First-principles data

When a neutral Si-on-Ni antisite (4-fold site) in La2RuNi3Si4 (space group P-4m2) (30-atom cell) is calculated with DFT-HSE06, the density of states within about 0.4 eV of the Fermi level is 0.371 states/eV per atom.
When Zn2Sn2PBi3 (space group C2, no. 5) is calculated with WC, the density of states within about 0.4 eV of the Fermi level is 0.119 states/eV per atom.